{"compound": "β-Si3N4(0001) surface terminated with 6.0 NH2 and 6.0 NH per nm²", "system": "band of the symmetric N-H stretch of weakly hydrogen-bonded NH2 bonded to Si (4 modes per cell) at the reacting site before the step N-MoF5* + N2H4 → N-MoF4(NHNH2)* + HF (earlier: MoF6 binds at N-H and loses F as HF; one surface proton had also moved), cell area 1.5 nm²", "method": "r2SCAN+rVV10", "d_avg of the bonds involved in the stretching mode [angstrom]": 1.012, "Cartesian force constant of the bonded pair projected onto the bond axis [eV/Å²]": 41.8, "hydrogen-bond length from H to F or N [Å]": 2.40}
{"compound": "2×1-reconstructed (100) face of germanium with each row consisting of identically oriented OH–Ge–Ge–H dimers", "system": "band of the O-H stretch of OH bonded to Ge (4 modes per cell), cell area 1.3 nm²", "method": "rev-vdW-DF2", "d_avg of the bonds involved in the stretching mode [angstrom]": 0.976}
{"compound": "chlorine-terminated Si(110) surface", "system": "band of the Si-Cl stretch of Cl bonded to Si (one mode per cell) at the reacting site before the step SiCl2(g) + Cl* → SiCl3* (at a surface Si atom), cell area 1.3 nm²", "method": "DFT (PBEsol)", "d_avg of the bonds involved in the stretching mode [angstrom]": 2.053}
{"compound": "hydroxylated α-cristobalite SiO2(101) (single silanols, 4.9 OH/nm²)", "system": "band of the Si-O stretch of OH bonded to Si (mixed with the motion of the slab's own bonds; the lower in wavenumber of 2 such; one mode per cell) at the reacting site after the step O-H* + SiMe2(NMe2)2 → O-SiMe(NMe2)2* + CH4, cell area 1.6 nm²", "method": "r2SCAN+rVV10", "remark": "the product may have lower forms", "d_avg of the bonds involved in the stretching mode [angstrom]": 1.632, "Cartesian force constant of the bonded pair projected onto the bond axis [eV/Å²]": 25.6, "contribution of the assigned motion to the band [%]": 78}